compound & symmetry & system & theory & result \\
\hline
Ni0.5Ru0.5Al & Pm-3m & random alloy & DFT-r2SCAN & average Ni–Al nearest-neighbor distance 2.53 Å; average Ru–Al nearest-neighbor distance 2.54 Å \\
Zr3C2N & P-3m1, trigonal & (10-11)-oriented surface, terminated by a half-occupied layer of Zr over C, Zr and N & DFT-r2SCAN & surface energy per unit area 2.5 J/m² \\